First-principles data

wet-etch step in which aqueous HF2⁻ breaks the Si-H bond in silicon native oxide (modeled as the cluster Si(OSiH3)3-H), explicit solvation by 3 further H2O, 1 mol dm⁻³ etchant, by an associative mechanism
functional: r²SCAN-D4/SMD//B3LYP-D4
remark: this method missed its lab check; in ωB97M-V/SMD it lies below a neighboring minimum, so is no barrier from that side
Gibbs free energy of TS2 (Si–O bond cleavage) relative to the separated reactants at 25 °C: 61.7 kJ mol⁻¹

aqueous-phase Si-C bond scission by acidic hydrolysis (H3O⁺) in the Si(OH)3-CH2SiH3 cluster model of SiC or SiCO, microsolvated by 2 additional H2O, c(etchant) = 1 mol/L, dissociative path
functional: r²SCAN-D4/SMD//B3LYP-D4
remark: this method missed its lab check; no saddle was found, so a constrained structure stands in for it; probably too high, as the hydronium must stay beside the bond
Gibbs energy of the second transition state relative to the separated reactants (Si-C breaks, 25 °C): 125.7 kJ/mol

aqueous Si(OSiH3)2Cl-OSiH3 + HF2⁻ reaction (Si–O cleavage, SiO2 cluster model), explicit solvation by 3 further H2O, 1 mol dm⁻³ etchant, by an associative mechanism
functional: ωB97M-V/SMD//B3LYP-D4
remark: this method missed its lab check; in ωB97M-V/SMD it lies below a neighboring minimum, so is no barrier from that side
ΔG‡(TS2, H transfer) measured from the separated reactants at 25 °C: 25.6 kJ mol⁻¹

F⁻-mediated splitting of Si(SiH3)2(OH)-GeH3 (SiGe model cluster) at its Si–Ge bond under aqueous conditions, explicit solvation by 3 further H2O, 1 mol dm⁻³ etchant, by an associative mechanism
functional: LC-ωPBE-D3(BJ)/SMD//B3LYP-D4
remark: this method missed its lab check; no saddle was found, so a constrained structure stands in for it
Gibbs free energy of TS2 (Si–Ge bond cleavage) relative to the separated reactants at 25 °C: 86.6 kJ mol⁻¹

reaction of SiCl2(OH)-Cl with aqueous H3O⁺ that breaks the Si-Cl bond by acid hydrolysis, explicit solvation by 3 further H2O, 1 mol dm⁻³ etchant, by an associative mechanism
functional: LC-ωPBE-D3(BJ)/SMD//B3LYP-D4
remark: this method missed its lab check; in ωB97M-V/SMD it lies below a neighboring minimum, so is no barrier from that side; probably too high, as the hydronium must stay beside the bond
ΔG‡(TS2, H transfer) measured from the separated reactants at 25 °C: 67.0 kJ mol⁻¹

Ge-Ge bond cleavage in GeHF2-GeH3 (a cluster model of germanium) by HF2⁻ in aqueous solution, explicit solvation by 3 further H2O, 1 mol dm⁻³ etchant, by an associative mechanism
functional: LC-ωPBE-D3(BJ)/SMD//B3LYP-D4
remark: this method missed its lab check; in ωB97M-V/SMD it lies below a neighboring minimum, so is no barrier from that side
Gibbs free energy of TS2 (Ge–F bond formation and 2 H transfers) relative to the separated reactants at 25 °C: 63.5 kJ mol⁻¹

the aqueous cleavage of the Si-F bond of Si(OH)3-F by water (helped by H3PO4), 3 further explicit waters, etchant at 1 mol/L, associative path
functional: LC-ωPBE-D3(BJ)/SMD//B3LYP-D4
remark: this method missed its lab check; in ωB97M-V/SMD it lies below a neighboring minimum, so is no barrier from that side
ΔG‡(TS2, H transfer) measured from the separated reactants at 25 °C: 50.6 kJ mol⁻¹

aqueous-phase Si-C bond scission by acidic hydrolysis (H3O⁺) in the Si(OH)2F-CH2SiH3 cluster model of SiC or SiCO, adduct-free direct pathway, 1 M etchant, 3 added explicit waters
functional: r²SCAN-D4/SMD//B3LYP-D4
remark: this method missed its lab check; no saddle was found, so a constrained structure stands in for it; probably too high, as the hydronium must stay beside the bond
Gibbs energy of the second transition state relative to the separated reactants (Si-O forms, Si-C breaks and H transfer, 25 °C): 160.5 kJ/mol